DFT results

MnTa₄ (P1̄, No. 2) | DFT (r2SCAN) | theoretical E_gap 0.00 eV
PrIrPt (Imma) | DFT (r2SCAN) | heat of formation -1.04 eV/atom
MgRbSbI₆ (P312, No. 149), at a pressure of 4 GPa | hybrid DFT (HSE06) | lowest optical phonon frequency at Γ (imaginary shown as negative) -25.00 cm^-1
GeSi7 (I-42m) | DFT (r2SCAN) | average volume per atom 20.4 A^3/atom
MgLaIr2Ge2 (P-3m1) | hybrid DFT (HSE06) | density of electronic states g(E) within roughly 0.2 eV on either side of the Fermi level 0.378 states/eV per atom
CuPd₂Cd (Fm3̄m, No. 225) | hybrid DFT (HSE06) | average volume per atom 15.4 A^3/atom
SiGe4C (P3m1) | DFT (LDA) | Debye temperature Θ_D from the average sound velocity 443.9 K
IrZrLiSi (F4̄3m, No. 216) | PET-OMat-S (machine-learned potential) (remark: without LO-TO splitting) | ω_max(Γ) 407 cm^-1